the reaction Ir(hfac)(CO)2* → Ir(CF3C(O)CC(CF3)O)(CO)2* + H* on Ir(111) precovered with 11.2 Al per nm² (1.61 nm² cell, hfac: hexafluoroacetylacetonate) was studied in RPBE//rev-vdW-DF2 (remark: the surface itself rearranges; it may split as it lands; the layer rearranges into a higher form than its reference, and a lower one may exist; the search may have missed a lower arrangement of the layer; only an estimate, as no saddle converged; further bonds break past the saddle), where its forward barrier E_a,fwd, referenced to the adsorbed reactant equals 2.66 eV.

Within r²SCAN+rVV10, the band of the O-H stretch of OH bonded to Si (the lower in wavenumber of 2 such; one mode per cell) at the reacting site after the step Y-O-H* + HfCl4 → Y-O-HfCl3* + HCl (earlier: YCp3 binds at O-H and loses Cp as CpH, then H2O replaces the grafted group's Cp with OH, releasing CpH (twice)) on hydroxylated (101) face of α-cristobalite SiO2 with 4.9 OH nm⁻² present as single silanols (1.6 nm² cell) (remark: not checked against measurements; one OH had gained or lost an atom beforehand, which the equation doesn't show; the product may have lower forms) is found to have an infrared intensity I_⊥ (per cell, field perpendicular to the surface plane) of 2.5 km/mol.

Within LC-ωPBE-D3(BJ)/SMD//B3LYP-D4, the wet chemical oxidation of the Si-Ge bond in SiGe (cluster model SiH2(OH)-GeH3) by aqueous H2SO5 (3 further explicit waters, etchant at 1 mol/L, its parts already together, multistep oxidation) (remark: this method missed its lab check) is found to have a ΔG_RC relative to isolated reactants (T = 25 °C) of 15.6 kJ/mol, a relative Gibbs energy of the intermediate adduct (25 °C, separated reactants taken as zero) of 38.8 kJ/mol, a Gibbs energy of the second transition state relative to the separated reactants (Si-O forms, Ge-O forms, Si-Ge breaks, O-O breaks and H transfer, 25 °C) of 109.2 kJ/mol and a Gibbs free energy of the product complex relative to the separated reactants at 25 °C of -456.3 kJ/mol.

the reaction HCOOH* → COOH* + H* on Mo(321) precovered with 6.3 Br per nm² (1.11 nm² cell) was studied in harmonic transition-state theory on rev-vdW-DF2 (remark: this method missed its lab check on clean surfaces' barriers), where its log₁₀ of the forward rate constant k_f (s⁻¹) at 200 °C equals 9.2, its log₁₀ of the forward rate constant k_f (s⁻¹) at 300 °C equals 9.8, its log₁₀ of the forward rate constant k_f (s⁻¹) at 400 °C equals 10.2 and its log10 of the reverse rate coefficient in s⁻¹ per surface site at 300 °C, for unit coverages of the reacting species equals 3.9.

Within GGA-PBEsol, scandium nitride (ScN) (Fm-3m, #225) (in tension along [100], other stresses relaxed) is found to have a σ_true at 1% tensile strain of 3.61 GPa and a σ_true at 2.5% tensile strain of 8.24 GPa.

Within r²SCAN, an O atom (bonded to 1 Ga and 2 Zn; 3.07 Å from the defect) at interstitial H (charge +1; as a hydroxyl; nearest metals Zn at 2.4 Å, Zn at 2.4 Å, Zn at 2.4 Å, Zn at 2.6 Å and In at 2.7 Å) in amorphous In-Ga-Zn-O (In:Ga:Zn = 1:1:4) (remark: not checked against measurements; a learned potential made the glass; includes a lasting rearrangement of the glass; without the cell's charged background, about 0.2 eV higher per unit of positive charge; with the core hole its sign may differ) is found to have an initial-state oxygen 1s core-electron binding energy minus its mean value in the film without defects of -0.58 eV and an initial-state O 1s core-level binding energy shift relative to the same atom in the defect-free structure of 0.08 eV.

A Si atom (bonded to 1 H at 1.49 Å and 3 Si at 2.31 to 2.53 Å; 3.9 Å from the defect's centre; 0.9 Å into the Si from the interface) at a regular Si-Si bond with added H (charge -1; 0.3 Å into the amorphous SiO2 from the interface) in a stack of SiO2 layer on the (001) surface of silicon was studied in r²SCAN ΔSCF on HSE06 geometries (remark: atoms' shifts narrowly missed their lab check; one small model of the interface; the passivant doesn't stay bonded at the defect; the frozen core made Si's shifts 12% too large in test molecules), where its Si 2p core-level shift (CLS) referenced to the same atom in the defect-free cell equals -1.13 eV.

Within HSE, a Ga vacancy with added H near the interface of amorphous HfO2 on amorphous InGaZnO4 (1.0 Å into the amorphous InGaZnO4 from interface 1) (remark: one site in one model; includes a wider rearrangement of the stack; an unsure charge correction; a broken-symmetry spin state; not checked against measurements) is found to have a H binding energy relative to interstitial H 5.8 Å into a-InGaZnO4, positive if bound, E_F at the VBM of a-InGaZnO4 of -0.84 eV and an E_B, positive when bound, relative to interstitial H 5.8 Å deep in amorphous InGaZnO4, E_F at the centre of the amorphous InGaZnO4 gap of 0.38 eV.